formula  system  method  remark  activation energy for diffusion [eV]
single Cl atom inserted into amorphous W2C  avg. over cells, w/o ZPE  RPBE on rescaled r2SCAN geometries  not checked against measurements; the glass itself settled at a saddle, which makes this unsure; a most stable site has a host atom moved to another place, and a lower one may have been missed; a site's energy may be too low, if the glass itself settled; for H in metallic glasses such barriers are mostly above the measured ones; a learned potential made the glass  3.50
single C atom inserted into amorphous Ta4N  avg. over cells, w/o ZPE  RPBE on rescaled r2SCAN geometries  not checked against measurements; a cell of the glass isn't fully settled; the settled glass's own saddles weren't calculated, which makes the barrier unsure; a most stable site has a host atom moved to another place, and a lower one may have been missed; the glass itself settled at a site, which makes this unsure; for H in metallic glasses such barriers are mostly above the measured ones; a learned potential made the glass  2.31
single C atom inserted into amorphous MoN  in one cell, at the highest saddle of the easiest endless path, with nearby atoms N 1.95, N 1.97, Mo 2.01, Mo 2.10, Mo 2.15 Å away, without zero-point energy  r²SCAN  not checked against measurements; a most stable site has a host atom moved to another place, and a lower one may have been missed; for H in metallic glasses such barriers are mostly above the measured ones; a learned potential made the glass  3.42
single O atom inserted into amorphous Ta4N5  in one simulation cell, at the highest saddle point of the most favorable long-range diffusion path, 1.96, 1.96 and 2.07 Å from neighboring Ta atoms, excluding zero-point energy  r²SCAN  not checked against measurements; a most stable site has a host atom moved to another place, and a lower one may have been missed; for H in metallic glasses such barriers are mostly above the measured ones; a learned potential made the glass  3.37